Simulation summary

Formula  Space group  Case  experiment  Method  Remark  Result
InAl3As4  Amm2  V_As× defect (next to 4 Al), 32-atom cell  -  DFT-PBE  -  mean outward shift of the defect site's first shell of neighbours -0.123 Å; largest shift of a host atom 0.155 Å
NbWAlC  P63mc  Cd_Al defect, 1 in 8  -  DFT (r2SCAN)  -  density of states within about 0.4 eV of the Fermi level 0.406 states/eV per atom
LaYTaNbO8  P2  -  -  DFT-PBEsol  -  energy of formation -3.31 eV/atom
rock-salt HfN  Fm-3m  neutral N interstitial, 32-atom cell, Hf-rich  -  DFT-PBE  -  defect formation energy 6.39 eV
CaLaSn  P63/mmc  -  -  PET-MAD-S 1.6 (machine-learned potential)  -  shear modulus (Hill average) 28.51 GPa; Young's modulus (Hill average) 70.71 GPa; elastic constant C11 83.88 GPa; elastic constant C12 30.70 GPa; elastic constant C13 29.57 GPa; elastic constant C33 64.35 GPa
(0001)-oriented Mo3InSe3 surface  P63/m  11.2 Å film  -  PET-MAD-S 1.6 (machine-learned potential)  -  surface energy 0.96 J/m2
chalcopyrite silver gallium diselenide  I-42d  Sb_Se defect, 25% Sb  -  hybrid DFT (HSE06)  doubtful  net spin moment of the cell 0.998 μB
Ba6N2BiAs  Fm-3m  -  -  DFT (r2SCAN)  -  volume 32.9 Å³/atom
GeSb2S4  R3m  -  -  DFT (LDA)  -  calculated gap between filled and empty levels 0.192 eV; calculated widest gap near the Fermi level 0.213 eV
FeCoPtNi  Pmmm  -  -  DFT (LDA)  doubtful: it includes the strain energy of another functional's geometry  energy of formation -0.09 eV/atom
h-gallium(II) telluride  -  isolated sheet, 2 layers  -  PBE+D3(BJ)  -  electron affinity 4.07 eV
NbCo3  P63/mmc  -  NbCo3 (phase not stated): formation enthalpy -14.1 kcal/mol, or -0.153 eV/atom (298 K)  WC  doubtful: it includes the strain energy of another functional's geometry  energy of formation -0.23 eV/atom